{"formula": "As₅Ga₂In₃", "sg": "R3m", "case": "+3% biaxial strain in the (0001) plane", "xc": "r²SCAN", "strain normal to the (0001) plane [%]": -1.513}
{"formula": "γ′-gallium monoselenide", "case": "-1.5% biaxial strain in the (0001) plane", "xc": "HSE06+D3", "strain normal to the (0001) plane [%]": 0.826}
{"formula": "HfZr₂", "sg": "P6/mmm", "case": "-1.5% biaxial strain in the (0001) plane", "xc": "r²SCAN", "strain normal to the (0001) plane [%]": 0.601}
{"formula": "As₂SSe₂", "sg": "R3̄m", "case": "-1.5% biaxial strain in the (0001) plane", "xc": "rev-vdW-DF2", "strain normal to the (0001) plane [%]": 1.541}
{"formula": "2H-niobium(IV) sulfide", "sg": "P6₃/mmc", "case": "-2.4% biaxial strain in the (0001) plane", "xc": "r2SCAN+D3(BJ)", "strain normal to the (0001) plane [%]": 0.751}
{"formula": "CsRbHCl", "sg": "R3m", "case": "-0.8% biaxial strain in the (0001) plane", "xc": "HSE06", "strain normal to the (0001) plane [%]": 0.618}
{"formula": "MoNb₃S₈", "sg": "R3m", "case": "-1.5% biaxial strain in the (0001) plane", "xc": "rVV10", "strain normal to the (0001) plane [%]": 0.640}
{"formula": "HfS₆Ti₂", "sg": "P3̄1m", "case": "-0.5% biaxial strain in the (0001) plane", "xc": "r2SCAN+D3(BJ)", "strain normal to the (0001) plane [%]": 0.210}
{"formula": "ilmenite-type zinc metagermanate", "sg": "R3̄", "case": "+1.2% biaxial strain in the (0001) plane", "xc": "r²SCAN", "strain normal to the (0001) plane [%]": -0.859}
{"formula": "Ga7AlN5As3", "sg": "P3m1", "case": "-4.5% biaxial strain in the (0001) plane", "xc": "PBEsol", "strain normal to the (0001) plane [%]": 2.684}
{"formula": "B₂C₈HgN₈", "sg": "P3̄m1", "case": "+1.5% biaxial strain in the (0001) plane", "xc": "HSE06+D3", "strain normal to the (0001) plane [%]": -0.921}
{"formula": "In₂SY₂", "sg": "R3̄m", "case": "+2% biaxial strain in the (0001) plane", "xc": "r²SCAN", "strain normal to the (0001) plane [%]": -1.327}
{"formula": "GaSe₃Sn", "sg": "P3̄1m", "case": "-0.75% biaxial strain in the (0001) plane", "xc": "r2SCAN+D3(BJ)", "strain normal to the (0001) plane [%]": 0.375}
{"formula": "Rh", "sg": "P63/mmc", "case": "+2% biaxial strain in the (0001) plane", "xc": "r²SCAN", "strain normal to the (0001) plane [%]": -1.316}
{"formula": "Ba2LaTaO6", "sg": "R-3", "case": "-2% biaxial strain in the (0001) plane", "xc": "r²SCAN", "strain normal to the (0001) plane [%]": 2.484}
{"formula": "As₃Ga₅InSb₃", "sg": "P3m1", "case": "+0.8% biaxial strain in the (0001) plane", "xc": "r²SCAN", "strain normal to the (0001) plane [%]": -0.403}
{"formula": "Cd₃Mg₃Se₂Te₄", "sg": "P3m1", "case": "+0.5% biaxial strain in the (0001) plane", "xc": "r²SCAN", "strain normal to the (0001) plane [%]": -0.408}
{"formula": "α-germanium(II) telluride", "case": "+1% biaxial strain in the (0001) plane", "xc": "r²SCAN", "strain normal to the (0001) plane [%]": -1.083}
{"formula": "Ba₂LaO₆Ru", "sg": "R3̄", "case": "+0.75% biaxial strain in the (0001) plane", "xc": "HSE06", "remark": "not the ground state", "strain normal to the (0001) plane [%]": -0.820}
{"formula": "B₂BaRh₃", "sg": "P6/mmm", "case": "+1% biaxial strain in the (0001) plane", "xc": "r²SCAN", "strain normal to the (0001) plane [%]": -0.485}
{"formula": "F₆InNaSn", "sg": "P312", "case": "+0.5% biaxial strain in the (0001) plane", "xc": "HSE06", "strain normal to the (0001) plane [%]": -0.604}
{"formula": "BiSeBr (bismuth selenide bromide)", "sg": "P6₃mc", "case": "+2.25% biaxial strain in the (0001) plane", "xc": "HSE06+D3", "strain normal to the (0001) plane [%]": -1.968}
{"formula": "PtNi5", "sg": "P-6m2", "case": "-0.75% biaxial strain in the (0001) plane", "xc": "PBEsol", "strain normal to the (0001) plane [%]": 0.661}
{"formula": "GeSi₂Sn₂", "sg": "R3̄m", "case": "+0.8% biaxial strain in the (0001) plane", "xc": "r²SCAN", "strain normal to the (0001) plane [%]": -0.350}
{"formula": "Al2NP", "sg": "R3m", "case": "-3.6% biaxial strain in the (0001) plane", "xc": "r2SCAN+D3(BJ)", "strain normal to the (0001) plane [%]": 1.717}
{"formula": "AsGaIn₂Sb₂", "sg": "P3m1", "case": "-0.75% biaxial strain in the (0001) plane", "xc": "r²SCAN", "strain normal to the (0001) plane [%]": 0.406}
{"formula": "AgCuAl2O4", "sg": "P-6m2", "case": "-1.2% biaxial strain in the (0001) plane", "xc": "r²SCAN", "strain normal to the (0001) plane [%]": 0.337}
{"formula": "CdMg₂Te₆Zn₃", "sg": "P3m1", "case": "+2.4% biaxial strain in the (0001) plane", "xc": "r²SCAN", "strain normal to the (0001) plane [%]": -1.566}
{"formula": "BaCaS2", "sg": "R-3m", "case": "-0.8% biaxial strain in the (0001) plane", "xc": "HSE06", "strain normal to the (0001) plane [%]": 0.604}
{"formula": "Cu₃Sn", "sg": "P6₃/mmc", "case": "+1% biaxial strain in the (0001) plane", "xc": "r²SCAN", "strain normal to the (0001) plane [%]": -0.804}
{"formula": "NaLuS₂ (sodium lutetium sulfide)", "sg": "R3̄m", "case": "-3% biaxial strain in the (0001) plane", "xc": "r²SCAN", "strain normal to the (0001) plane [%]": 1.908}
{"formula": "SSeSn₂Te₂", "sg": "P3m1", "case": "-2% biaxial strain in the (0001) plane", "xc": "r2SCAN+D3(BJ)", "strain normal to the (0001) plane [%]": 2.394}